| crystal | space group | case | functional | remark | result |
|---|---|---|---|---|---|
| InGaZnO4 | P2/m, no. 10 | N incorporated on the O sublattice neighboring N incorporated on the O sublattice, Ga and Zn ordered in rows, charge +1, spin 1/2, on the O site with 2 Ga and 2 Zn at a mean 1.99 Å and the O site with 2 Ga and 2 Zn at a mean 1.99 Å, about C2h symmetry, nucleus: Ga with 3 O at 1.80 to 1.87 Å and 1 N at 1.85 Å, 1.85 Å from the atom with the most spin, mean of 2 alike | DD-PBE0 on HSE06 geometries | the isotropic part lacks core polarization | Fermi contact term for ⁶⁹Ga -57.9 MHz; ⁶⁹Ga anisotropic hyperfine parameter b (A∥ = a + 2b) 2.02 MHz |
| NbSi2 | P6222, no. 180 | Os incorporated on the Si sublattice | RPBE on r²SCAN geometries | not checked against measurements | dissolution energy of Os with elemental bulk Os and Si as reference states 2.17 eV |
| CoCl2* → CoCl* + Cl* on I-precovered Co/Si-terminated CoSi(100) (5.1 I/nm²) | - | surface cell area 1.17 nm² | r²SCAN+rVV10//rev-vdW-DF2 | this method puts whole depositions too far uphill; the energy of spin polarization is rev-vdW-DF2's; the layer rearranges into a higher form than its reference, and a lower one may exist; the search may have missed a lower arrangement of the layer; the slab's lower magnetic state isn't used | reaction energy at infinite separation of the adsorbed species 0.09 eV |
| h-BN | P63/mmc, no. 194 | C incorporated on the N sublattice neighboring a N-site vacancy, at the measured lattice, charge +1, spin 1/2, about Cs symmetry, nucleus: B with 2 N at 1.40 to 1.41 Å, 2.85 Å from the atom with the most spin | HSE06 | in a test radical the isotropic part was over 25% off the all-electron value | smallest-magnitude principal value of the ¹¹B hyperfine tensor -2.30 MHz; boron-11 HFC principal value (second largest in magnitude) -3.93 MHz; largest-magnitude principal value of A(¹¹B) -4.36 MHz; core spin-polarisation contribution to the ¹¹B Fermi contact term 0.14 MHz |